Calculated properties

a learned potential, harmonic, on a structure that the potential relaxed and DFT didn't run on BaY2O4 in Pnma, No. 62 finished: lowest Γ-point optical phonon frequency from a machine-learned potential (negative if imaginary) = 60 cm⁻¹, MLIP highest zone-center phonon frequency without the non-analytical correction = 584 cm⁻¹, lowest cell-doubling zone-boundary phonon frequency (MLIP, imaginary modes shown as negative) = 43 cm⁻¹, imaginary soft-mode frequency from an ML potential (most negative value, 0 if none) = 0 cm⁻¹, highest phonon frequency from a machine-learned interatomic potential = 617 cm⁻¹, ⟨ωph⟩ (ML potential) = 284 cm⁻¹
Eliashberg theory (on r2SCAN's linear response, with PBEsol's spin-orbit correction) run on La3SnO in Pm-3m, No. 221 finished: coherence length ξ of the defect-free superconductor from r2SCAN, with any correction for spin-orbit interaction = 84 nm, λ⟨ω²⟩ (r2SCAN, with any SOC correction) = 192 meV², α²F-weighted log-average phonon energy from r2SCAN, including any correction for SOC = 11.1 meV
r2SCAN run on Fe6SiB2 in P-62m, No. 189 finished: bulk modulus B = 215 GPa
HSE06 run on ordered PbSe0.25S0.75 in R-3m, No. 166 finished: calculated Eg (direct) = 0.78 eV